First-principles data

compound; case; method; remark; result
Te-doped InN (P63mc, 1.39% of N sites substituted, 4.5×10²⁰ cm⁻³); periodic dopants in charge state q = 0, undoped lattice parameters from r2SCAN, w/o SOC; LAK on r2SCAN geometries; the same calculation in HSE06 missed its lab check; "EF − E_VBM 1.522 eV; increase in the optical gap ΔEg,opt 1.279 eV; electron effective mass from the plasma frequency 0.326 m_0; unscreened plasma energy ħω_p 1.37 eV"
GaP (F-43m) with Si on 6.25% of the Ga sites (1.5×10²¹ cm⁻³); periodic array of neutral dopants, at the undoped r2SCAN lattice, no spin-orbit coupling; TASK on r2SCAN geometries; "the same calculation in HSE06 missed its lab check; the sampled k-points may miss some valleys"; "EF − E_VBM 2.582 eV; electron effective mass from the plasma frequency 0.401 m_0; unscreened plasma energy ħω_p 2.30 eV"
heavily As-doped diamond (Fd-3m, doping concentration 5.5 × 10²¹ cm⁻³, 3.12% of C lattice sites); periodic dopants in charge state q = 0, undoped lattice parameters from r2SCAN, w/o SOC; HSE06 on r2SCAN geometries; "this method missed its lab check; the Fermi level is uncertain"; EF − E_VBM 5.436 eV
Se-doped GaSb (F-43m, 2.7×10²⁰ cm⁻³, 1.56% of Sb sites substituted); non-SOC calculation, ordered array of charge-neutral dopants, undoped r2SCAN+rVV10 cell parameters; DFT (r2SCAN); "the same calculation in HSE06 missed its lab check; the sampled k-points may miss some valleys"; "EF − E_VBM 0.918 eV; increase in the optical gap ΔEg,opt 0.444 eV; electron effective mass from the plasma frequency 0.155 m_0; unscreened plasma energy ħω_p 1.56 eV"
heavily tin-doped InN (P63mc, 6.25% of the indium replaced, 2.0×10²¹ dopant atoms/cm³); periodic dopants in charge state q = 0, undoped lattice parameters from r2SCAN, w/o SOC; HSE06 on r2SCAN geometries; this method missed its lab check; "EF − E_VBM 2.571 eV; increase in the optical gap ΔEg,opt 2.191 eV; electron effective mass from the plasma frequency 0.512 m_0; unscreened plasma energy ħω_p 2.32 eV"
bulk AlP (F-43m) in which Si substitutes for 6.25% of the Al (N_Si = 1.5×10²¹ cm⁻³); periodic dopants in charge state q = 0, undoped lattice parameters from r2SCAN, w/o SOC; TASK on r2SCAN geometries; the same calculation in HSE06 missed its lab check; "EF − E_VBM 2.889 eV; electron effective mass from the plasma frequency 0.470 m_0; unscreened plasma energy ħω_p 2.11 eV"
anatase TiO2 (I41/amd) doped with Ta on 1.56% of the Ti sites (4.6×10²⁰ cm⁻³); periodic dopants in charge state q = 0, undoped lattice parameters from r2SCAN, w/o SOC; LAK on r2SCAN geometries; the same calculation in HSE06 missed its lab check; "EF − E_VBM 2.981 eV; electron effective mass from the plasma frequency 0.804 m_0; unscreened plasma energy ħω_p 0.886 eV"
GaAlAs2:Se (P-4m2, [Se] = 6.8×10²⁰ cm⁻³, 3.12% of As sites); ordered alloy supercell, periodic charge-neutral doping, pristine r2SCAN lattice constants, SOC not included; TASK on r2SCAN geometries; "the same calculation in HSE06 missed its lab check; the sampled k-points may miss some valleys"; "EF − E_VBM 2.456 eV; electron effective mass from the plasma frequency 0.341 m_0; unscreened plasma energy ħω_p 1.66 eV"